First-principles data

Formula; Symmetry; Case; Method; Remark; Surface energy [J/m^2]
K2 P1 Rb1; Fm-3m; (110) slab, 11.2-Å-thick slab; HSE; -; 0.27
Mo3 Nb2 Ti1; Cmm2; (010) slab, 11.3-Å-thick slab; PET-MAD-S 1.6 (machine-learned potential); -; 2.50
Co2 Mo1 Si3 Ti3; Amm2; (010) slab, 5.4-Å-thick slab; r2SCAN+rVV10; -; 2.85
SrWO4; P2/c; (010) surface, 11.6 Å film; PET-OMat-S (machine-learned potential); -; 0.59
Au1 Ba2 Br1 O2; R-3m; (11-20) slab, 6.4-Å-thick slab; GGA-PBEsol; -; 0.51
CdZn2SSe2; I-4m2; (100) surface, 8.0 Å film; r2SCAN+D4; -; 0.50
Fe4 Hf5 Zn1; P4/mmm; (110) slab, 8.8-Å-thick slab; PET-OMat-S (machine-learned potential); -; 1.91
CoNi2Sn4; C2/m; (001) surface, 10.0 Å film; LDA; doubtful: it includes the strain energy of another functional's geometry; 1.10
Ba1 Co1 O6 Os1; P312; (11-20) slab, 5.1-Å-thick slab; MACE-MPA-0 (machine-learned potential); -; 0.49
Cd1 Hg4 S1 Se4; Imm2; (010) slab, 4.3-Å-thick slab; HSE; doubtful: it includes the strain energy of another functional's geometry; 0.14
In1 S1 Te1; P21/c; (001) slab, 13.2-Å-thick slab; MS-B86bl; doubtful: it includes the strain energy of another functional's geometry; 0.13
GaAlAsSb; R3m; (11-20) surface, 8.4 Å film; GGA-PBEsol; -; 0.59